DFT results

PBE+D3(BJ) predicts that rocksalt silicon carbide (remark: doubtful: it includes the strain energy of another functional's geometry) has a ΔE relative to P3m1 of 670.2 meV per atom.